| crystal | system | functional | remark | result |
|---|---|---|---|---|
| bare TiN(100) slab | reaction Hf(OiPr)4 → C12H27HfO4* + H* (by C-H scission, on the surface's metal atoms; Hf(OiPr)4 = tetraisopropoxohafnium), slab cell with a surface area of 1.78 nm² | r²SCAN+rVV10 | not checked against measurements | reaction energy (from the separated reactants to the adsorbed products) -3.34 eV |
| dissociation of adsorbed MoH2 into adsorbed MoH and H on Mo(321) | - | r²SCAN+rVV10//rev-vdW-DF2 | this method puts whole depositions too far uphill | reaction energy (each species adsorbed separately) -0.15 eV |